DFT results

- Zr2Fe3Si [P63/mmc, #194]: DFT-r2SCAN shear modulus G 100 GPa, tensile modulus 245 GPa
- Cs2ZnBr4 [Pnma, #62]: DFT-r2SCAN shear modulus G 5 GPa, tensile modulus 14 GPa
- SrCaTi2Ge2O10 [P21, #4]: r²SCAN+rVV10 shear modulus G 42 GPa, tensile modulus 113 GPa
- Hf4O [Cmce, #64]: DFT-r2SCAN shear modulus G 84 GPa, tensile modulus 212 GPa